DFT results

Compound, Space group, Case, Functional, Spacing of the W-W neighbours stretched most by the load at 12.5% strain in tension [angstrom], Spacing of the W-W neighbours stretched most by the load at 15% strain in tension [angstrom], Spacing of the W-W neighbours stretched most by the load at 17.5% strain in tension [angstrom], Spacing of the W-W neighbours stretched most by the load at 18.8% strain in tension [angstrom], Spacing of the W-W neighbours stretched most by the load at 20% strain in tension [angstrom]
W, "Im-3m, #229", "ordered alloy with Cd substituting for 1 of 16 W atoms, W15Cd (Pm-3m), neutral cell, [100] uniaxial tension with lateral and shear stresses relaxed", r2SCAN meta-GGA, 3.707, 3.805, 3.896, 3.926, 3.923